Computed values

According to r²SCAN, a (110)-oriented Ge₂N₂O surface (No. 36) (4.9 Å slab) has an electron affinity of 4.45 eV.
According to PBE, a (010)-oriented InGaAlP₃ surface (No. 44) (6.0 Å slab) has an electron affinity of 4.84 eV.
According to PBE, a (0001)-oriented rhombohedral antimony surface (No. 166) (3.7 Å slab) has an electron affinity of 4.14 eV.
According to revPBE, a (112̄0)-oriented SnSi₅ surface (No. 156) (6.0 Å slab, dangling bonds saturated with H) has an electron affinity of 3.22 eV.
According to PBEsol, a sheet of Hf2SnS6 has an electron affinity of 5.45 eV.
According to LDA, a sheet of CdCl2 (R-3m) (2 layers) has an electron affinity of 4.60 eV.
At the rev-vdW-DF2 level, a sheet of SnGeSe₂ (No. 11) (N = 2 layers) shows an electron affinity of 4.22 eV.
According to PBE, a (100)-oriented TiWO₅ surface (No. 31) (7.6 Å slab) has an electron affinity of 4.64 eV.
According to r²SCAN, the (111) surface of fluorite CdF2 (Fm-3m) (15.6 Å film) has an electron affinity of 4.76 eV. As measured, CdF2 (fluorite, Fm-3m) has an electron affinity of 4 eV (single crystal, photoemission yield).
At the PBEsol level, a (100)-oriented In₃PAs₂ surface (No. 44) (4.3 Å slab) shows an electron affinity of 3.64 eV.
According to HSE06@PBE, a (001) film of MgSiO₃ (magnesium metasilicate) (thickness t ≈ 7 Å) has an electron affinity of 2.99 eV.
At the RPBE level, the (11-20) surface of In2PSb (P3m1) (8.7 Å film) shows an electron affinity of 3.51 eV.
At the PBE level, a (101) film of BaZn₂As₂ (film thickness ~12 Å, plane indexed on the ordered lattice, P replacing the outermost As atoms) shows an electron affinity of 3.84 eV.
According to PBE+U+D3(BJ), a (110)-oriented Na₃Cu₂F₅ surface (No. 139) (7.1 Å slab) has an electron affinity of 2.38 eV.
At the HSE06@PBE level, a (112̄0)-oriented In₂AlP₂As surface (No. 156) (6.2 Å slab) shows an electron affinity of 4.42 eV.
At the PBE0@PBE level, a (112̄0)-oriented 2H-silicon surface (15.3 Å slab, dangling bonds saturated with H) shows an electron affinity of 3.08 eV.
According to HSE06@PBE, a (010)-oriented Cd₂ZnSSe₂ surface (No. 8) (6.3 Å slab) has an electron affinity of 3.88 eV.
At the HSE06@PBE level, a (101̄0)-oriented CsNiCl3-type cesium cadmium bromide surface (19.8 Å slab) shows an electron affinity of 2.43 eV.
At the PBE0@PBE level, a sheet of Hf₂Se₃S (No. 8) (1 monolayer) shows an electron affinity of 4.41 eV.
According to HSE06, a (112̄0)-oriented BaAgAs surface (No. 194) (6.8 Å slab) has an electron affinity of 3.40 eV.
According to LDA, a sheet of WMoS₂Se₂ (No. 8) (1 monolayer) has an electron affinity of 4.17 eV.
According to PBEsol, a (101)-oriented SrBaH₄ surface (No. 123) (3.5 Å slab) has an electron affinity of 1.98 eV.
According to RPBE, the (110) surface of PbSn4Te5 (I4/mmm) (12.9 Å film) has an electron affinity of 3.41 eV.
At the LAK level, a (112̄0)-oriented GaAlP₂ surface (No. 156) (9.7 Å slab) shows an electron affinity of 3.71 eV.